Calculated properties

Calculations on MgZn₃Te₄ in R3m with AM05 (remark: without LO-TO splitting) yield a top zone-centre optical mode of 281 cm-1. Calculations on ZrTe₂ in R3̄m (biaxial ε∥ = +1%, (0001) plane) with HSE06+D3(BJ) (remark: without LO-TO splitting) yield a top zone-centre optical mode of 231 cm-1. With DFT (r2SCAN), we obtain for Cs₄Li₄Te₃Se in I4mm (remark: without LO-TO splitting) a top zone-centre optical mode of 319 cm-1. Calculations on LaZrBiO₆ in P312 with hybrid DFT (HSE06) (remark: without LO-TO splitting) yield a top zone-centre optical mode of 637 cm-1.